crystal  symmetry  system  experiment  theory  remark  result
Hf3Zr4TiN8  Cm  neutral N vacancy (site 8 of 8), 48-atom cell  -  r²SCAN  -  average outward displacement of the defect's nearest neighbors 0.034 Å; greatest distance moved by any host atom 0.044 Å
Zn4S3Se  Pmc21  Ga substituting for Zn (site 2 of 4), 1 in 16  -  HSE06  doubtful: it includes the strain energy of another functional's geometry  substitution energy E_sub 1.88 eV
In2Te3  C2/m  sheet, 2 layers  bulk In2Te3 (F-43m): band gap = 1.0 eV (298 K)  HISS  -  theoretical Eg 1.57 eV
Zr3N  #167  -  -  PBEsol  -  enthalpy of formation -1.02 eV atom⁻¹